First-principles data

1. θ-CuGa₂ in #123, point defect Zn_{Cu}, 1 in 8: DFT-PBEsol DOS within ~0.4 eV of EF 0.266 states/eV per atom
2. SrIr₂Ge₂ in #139: DFT-PBEsol DOS within ~0.4 eV of EF 0.295 states/eV per atom
3. Y3IrRhPtZn3 in P3: DFT-r2SCAN DOS within ~0.4 eV of EF 0.525 states/eV per atom
4. CoCuAl2 in Fm-3m: rev-vdW-DF2 DOS within ~0.4 eV of EF 0.519 states/eV per atom